| crystal | space group | case | theory | remark | result | expt. |
|---|---|---|---|---|---|---|
| Bi3TeS6 | P-1 | (10-1) surface | r²SCAN+rVV10 | - | ionization energy 5.33 eV | - |
| cubic intermetallic La31Ti | Pm-3m, no. 221 | - | DFT-r2SCAN | - | shear modulus 16 GPa; Young's modulus 38 GPa | - |
| tetragonal ordered Mg0.25Zn0.75Se | I-42m, no. 121 | Na atom occupying a Mg lattice site (NaMg) | r²SCAN, against HSE06's band edges | - | defect's acceptor level, above the valence-band top 0.53 eV; defect's deepest level, from the nearer band edge 0.53 eV | - |
| BaCa2O3 | P-3m1 | - | TASK | - | calculated excess of the least direct gap over the band gap in TASK 0.19 eV | - |
| hexagonal intermetallic LaIr3Ga2(30-31) surface | P6/mmm, no. 191 | - | DFT-r2SCAN | - | work function 4.11 eV | - |
| monoclinic hafnium copper arsenide Hf2CuAs | P2_1/m, no. 11 | - | DFT-r2SCAN | - | shear modulus 88 GPa; Young's modulus 222 GPa | - |
| tetragonal intermetallic Cu4Zn3Ga2 | P4/mmm, no. 123 | - | r²SCAN+rVV10 | - | formation energy -0.10 eV/atom | - |
| cubic yttrium nickel germanide Y12Ni6Ge | Im-3, no. 204 | - | DFT-r2SCAN | - | volume 23.8 Å³/atom | - |
| orthorhombic intermetallic EuCu | Pnma, no. 62 | - | DFT-r2SCAN | - | formation energy -0.12 eV/atom | - |
| Cd2Ge2AsP3 | C2 | - | derived from a search for surface states (r²SCAN) | may differ on a face or cut of like energy | share of the crystal's semilocal gap that the face keeps 85 % | - |
| monoclinic copper manganese oxide CuMn2O5(11-2) surface | C2/c, no. 15 | - | r²SCAN+U+rVV10 | may be polar | surface energy 1.40 J/m2 | - |
| tetragonal strontium magnesium tungsten oxide Sr2MgWO6(110) surface | I4/m, no. 87 | - | learned potential, on a structure that it relaxed and DFT didn't | - | adsorption energy of OH by a learned potential, on a structure that it relaxed and DFT didn't 1.06 eV | - |
| orthorhombic scandium hafnium nitride Sc2HfN | Immm, no. 71 | - | r²SCAN+rVV10 | - | volume 17.9 Å³/atom | - |
| triclinic Sr7ZnMn4Sb4O24 | P1, no. 1 | - | DFT-HSE06 | - | density 5.92 g/cm³; energy above competing phases 48 meV/atom | - |
| tetragonal lanthanum gold oxide LaAuO | P4/nmm, no. 129 | neutral O monovacancy (VO) | DFT-r2SCAN | - | change of the net moment by a vacancy 0.00 μB | - |
| monoclinic silver mercury indium sulfide AgHg2InS4 | Cm, no. 8 | Cr atom occupying an In lattice site (CrIn) | the study of a defect (r²SCAN+rVV10, along one configuration coordinate) | - | width of the defect's emission band at half its height, at 300 K 0.26 eV; defect's Huang-Rhys factor 8.8 | - |
| cubic Ti15SiN16 | Im-3m, no. 229 | - | DFT-r2SCAN | - | density 5.37 g/cm³; energy above competing phases 71 meV/atom; cohesive energy 6.56 eV/atom; states at Fermi level 0.35 per eV per atom | - |
| cubic ZnSO4 | F-43m, no. 216 | - | r²SCAN+U, scaled to measurement | - | energy of Mn²⁺'s emission from r2SCAN+U 2.70 eV | - |
| trigonal platinum bismuth telluride Pt3Bi4Te2 | P31m, no. 157 | - | optB86b-vdW | - | barrier to sliding 11.88 meV/Å²; barrier to sliding, at the harder gap if there are two 11.88 meV/Å² | - |
| monoclinic TeS4O14 | P2_1/c, no. 14 | - | r²SCAN+rVV10 | - | bulk modulus 21 GPa | - |
| tetragonal palladium germanide Pd21Ge8 | I4_1/a, no. 88 | - | DFT-r2SCAN | - | density 10.76 g/cm³; energy above competing phases -3 meV/atom; cohesive energy 4.51 eV/atom; states at Fermi level 0.28 per eV per atom | density = 10.92 g/cm³ (Pt8Al21 type) |
| Sr24Hf3TcO32 | Pm-3m | - | DFT-r2SCAN | - | formation energy -3.07 eV/atom | - |
| Cu16GeSi7Se16S8 | Pm | - | r²SCANh | - | net magnetic moment 0.00 μB/atom | - |
| tetragonal strontium nitride SrN2 | I4/mmm, no. 139 | - | DFT-r2SCAN | - | volume 15.4 Å³/atom | - |